Simulation summary

substitutional Cu on the Ni site at the Σ3 (111)[1-10] symmetric tilt grain boundary of CsCl-type NiAl, one solute atom per 0.57 nm²
functional: DFT-PBEsol
remark: not checked against measurements
E_seg,min (from a substitutional site in bulk NiAl, negative if bound): -0.21 eV